{"compound": "orthorhombic ZnSiN2", "space_group": "Pna21", "system": "+6.75% shear strain between [010] and [001]", "method": "GGA-PBE", "harmonic average of the effective mass of holes over crystal directions [m₀]": 1.157, "strain energy per atom [meV/atom]": 16.48, "σ_shear [GPa]": 7.381}
{"compound": "rock-salt PbSe", "space_group": "Fm-3m", "system": "+1% biaxial strain in the (111) plane", "method": "GGA-PBEsol", "lowest optical-branch frequency at the BZ center (negative for an imaginary mode) [1/cm]": 47.18}
{"compound": "AlNi2", "space_group": "P-3m1", "system": "+2% biaxial strain in the (11-20) plane, other dimensions held", "method": "DFT-LDA", "average nearest-neighbor distance ⟨dNN⟩ [Å]": 2.398, "smallest first-neighbour distance of nickel [Å]": 2.360, "distance from nickel to the furthest atom in its first coordination sphere [Å]": 2.984}
{"compound": "MoTi", "space_group": "Cmmm", "system": "+1% uniaxial strain along [010]", "method": "GGA-PBE", "volume per atom [A^3/atom]": 16.0}
{"compound": "Zr2BiNaO6", "space_group": "R3", "system": "+1% biaxial strain in the (10-10) plane", "method": "GGA-PBEsol", "volume per atom [A^3/atom]": 13.7}
{"compound": "Cr2YLaO6", "space_group": "R3", "system": "at 2.5 GPa", "method": "RPBE", "theoretical energy gap [eV]": 1.57}
{"compound": "Cs2Pb2ClBr5", "space_group": "Fmm2", "system": "-2.4% biaxial strain in the (010) plane, other dimensions held", "method": "rev-vdW-DF2", "effective mass of electrons [m₀]": 0.23}
{"compound": "rock-salt SiC", "space_group": "Fm-3m", "method": "PBE+D4", "density of states within about 0.2 eV of the Fermi energy [states/eV per atom]": 0.130, "relative energy vs. the Cm polymorph [meV/atom]": -172.2}